Calculated properties

| Compound | Space group | Theory | Mean density of states in a window of roughly ±0.2 eV centred on E_F [states/eV per atom] |
|---|---|---|---|
| Ag1 Mo4 | #69 | optB88-vdW | 0.664 |